Calculated properties

With PET-OMAD-S (machine-learned potential), we obtain for VMo2 [No. 11] a volume of 14.5 Å3/atom.

Calculations on the (10-11) surface of barium silicide (BaSi2) [No. 191] (11.6 Å thick layer) with r²SCAN+SOC yield a vacuum work function of 3.00 eV.

Calculations on the (001) Co2Ag2Cu surface [No. 12] (11.0 Å thick layer) with PBEsol yield a near-Fermi-level density of states (DOS, window half-width ≈ 0.2 eV) of 1.138 states/eV per atom, an electron spin polarization in an energy window around EF of -72.16 % and a largest on-site spin moment of 1.782 Bohr magnetons.

Calculations on Fe2Pt2PdMn3 [No. 12] with r2SCAN (remark: doubtful: it relaxed to a cell whose proportions differ from the given one's by over 8%) yield a net spin moment of 2.42 μB per atom.

Calculations on Co5Cu2 [No. 166] with SevenNet-l3i5 (machine-learned potential) yield a Hill shear modulus of 72.19 GPa, a Young's modulus E in the Hill approximation of 193.8 GPa, an elastic stiffness c11 of 322.7 GPa, an elastic stiffness c12 of 156.6 GPa, an elastic stiffness c13 of 122.2 GPa and an elastic stiffness c33 of 398.0 GPa.

Calculations on Ti3Ir2NiGaSi2 [No. 38] with MACE-MPA-0 (machine-learned potential) yield a volume of 14.2 Å3/atom.

Calculations on SrScCuTe3 [P21/m] with r2SCAN yield a directional harmonic mean hole mass ⟨1/mh*⟩⁻¹ of 0.469 m_e.

Calculations on the (001) surface of HfZn2Ga2 [Cmcm] (7.7 Å film) with HSE06 (remark: doubtful: it includes the strain energy of another functional's geometry) yield a γ_surf of 1.60 J m-2.

With LDA, we obtain for a neutral Cu_i center in La6ZrO12 [No. 148] (38-atom supercell, referenced to the pure elements) (remark: doubtful: it includes the strain energy of another functional's geometry) a defect formation enthalpy ΔHf of -1.72 eV.

Calculations on Mn2Al3Si2 [No. 8] with SevenNet-0 (machine-learned potential) yield a Hill shear modulus of 55.34 GPa, a Young's modulus E in the Hill approximation of 146.9 GPa, a VRH Poisson's ratio of 0.328, a longitudinal sound speed in the polycrystalline material of 6.943 km/s, a transverse sound velocity vt of the polycrystalline aggregate of 3.516 km/s and a Debye temperature derived from elastic moduli of 497.9 K.

Calculations on LiSr2RuO6 [No. 14] with r2SCAN yield an a-axis lattice constant of 5.555 Å, a lattice parameter b of 5.507 Å and a lattice parameter c of 9.560 Å.

Calculations on the (11-20) surface of Sc2SbS [R3m] (9.3 Å film) with HSEsol yield a vacuum work function of 3.90 eV.

Calculations on a (10-10) film of Hf6CuTe2 (about 13 Å thick (on the ordered crystal's own axes), with Sn for the outermost Hf) with PBEsol yield a near-Fermi-level density of states (DOS, window half-width ≈ 0.2 eV) of 0.605 states/eV per atom.

Calculations on FeCo2Pt5Ni2 [No. 10] with PBEsol yield a net spin moment of 0.99 μB per atom.

With PBEsol, we obtain for CdHg2ZnS4 [No. 156] an enthalpy of formation of -0.44 eV/atom.

With r2SCAN, we obtain for a neutral Ge vacancy (site 2 of 2) in LaGe2NbO8 [I-4] (60-atom cell) a net spin magnetic moment per cell of 4 Bohr magnetons and a largest on-site spin moment of 0.513 Bohr magnetons.

With EAM (force field), we obtain for FeCo5Ni2 [No. 139] an incompressibility of 171 GPa.

Calculations on HfAuZn4 [No. 191] with r2SCAN yield a near-Fermi-level density of states (DOS, window half-width ≈ 0.4 eV) of 0.339 states/eV per atom.

With r2SCAN, we obtain for the (101) surface of Pd3ZnIn2 [P4/mmm] (12.0 Å film) a γ_surf of 1.31 J m-2.

With BLYP, we obtain for Rb2NaP [No. 194] an enthalpy of formation of -0.42 eV/atom.

Calculations on Sc4CSn2 [No. 139] with PBEsol yield an enthalpy of formation of -0.81 eV/atom.

Calculations on lithium metaplumbate (Li2PbO3) [No. 15] with r2SCAN yield a volume of 10.7 Å3/atom.

With r2SCAN, we obtain for a Na_Cd center in stannite copper cadmium germanium selenide [No. 121] (1/4 substitution) a substitutional energy of -0.37 eV.

With HSE06, we obtain for the (11-20) surface of Sc2AsTe [P63/mmc] (9.8 Å film) a vacuum work function of 3.58 eV.

Calculations on a neutral In_i center in Ca2RhIn3 [No. 194] (supercell of 36 atoms) with HSE06 yield a near-Fermi-level density of states (DOS, window half-width ≈ 0.4 eV) of 0.343 states/eV per atom.

With HSE06, we obtain for the (010) LaO2 surface [No. 38] (5.6 Å thick layer) a theoretical minimum direct energy gap of 4.037 eV.

With r²SCAN+SOC, we obtain for the (100) surface of TaNbSn [I4mm] (12.3 Å film) a γ_surf of 2.23 J m-2.

With HSE06, we obtain for a Tl_In center (site 1 of 2) in InSnSb [No. 160] (1/8 substitution) a near-Fermi-level density of states (DOS, window half-width ≈ 0.4 eV) of 0.359 states/eV per atom.

With PET-MAD-S 1.6 (machine-learned potential), we obtain for Hf3V2W4 [No. 71] a Hill shear modulus of 65.05 GPa, a Young's modulus E in the Hill approximation of 171.2 GPa, an ω_max(Γ) of the simulation cell of 248.0 cm^-1, a Hf5W4–V5W4 mixing energy (I4/mmm endmembers as reference) of 0.105 meV per atom, a VRH Poisson's ratio of 0.316 and a longitudinal sound speed in the polycrystalline material of 4.049 km/s.

With rVV10, we obtain for NbSe2IBr [No. 2] a volume of 28.6 Å3/atom.

Calculations on a neutral Ca_Co center in CaCoAsO4F [No. 15] (32-atom supercell, referenced to the pure elements) with r²SCAN+rVV10 yield a defect formation enthalpy ΔHf of -4.59 eV.

With HISS, we obtain for the (110) AgIn5 surface [No. 123] (9.2 Å thick layer) (remark: doubtful) a near-Fermi-level density of states (DOS, window half-width ≈ 0.2 eV) of 0.369 states/eV per atom.